Simulation summary

r²SCAN, with independent particles predicts that S2ScY [R-3m, rhombohedral] has an imaginary part of the film's refractive index at 193 nm of 1.60, a film refractive index at 193 nm of 2.28 and a film thickness required to reach an optical density of 3 at 193 nm of 65 nm.

r²SCAN, with independent particles predicts that hexagonal FeGe has an imaginary part of the film's refractive index at 193 nm of 2.49 and a film refractive index at 193 nm of 1.63.

r²SCAN, with independent particles predicts that Ba2PbBi2 [Immm] has an imaginary part of the film's refractive index at 193 nm of 1.73 and a film refractive index at 193 nm of 0.93.

r²SCAN+rVV10 with the gap of HSE06, with independent particles gives As3GaIn2 [I-4m2, tetragonal] an imaginary part of the film's refractive index at 193 nm of 2.65 and a film refractive index at 193 nm of 1.54.

r²SCAN, with independent particles gives Fe3Si [Pm-3n, cubic] an imaginary part of the film's refractive index at 193 nm of 1.78, a film refractive index at 193 nm of 1.96 and a film thickness required to reach an optical density of 3 at 193 nm of 60 nm.

r²SCAN+rVV10, with independent particles gives In8Sn3Sr3 [Immm, orthorhombic] an imaginary part of the film's refractive index at 193 nm of 1.85 and a film refractive index at 193 nm of 0.47.

r²SCAN, with independent particles predicts that Ag6F12Li [R-3, rhombohedral] has an imaginary part of the film's refractive index at 193 nm of 0.20 and a film refractive index at 193 nm of 1.53.

r²SCAN, with independent particles predicts that BaGdMo2N5 [P4/mmm] has an imaginary part of the film's refractive index at 193 nm of 1.23, a film refractive index at 193 nm of 1.89 and a film thickness required to reach an optical density of 3 at 193 nm of 87 nm.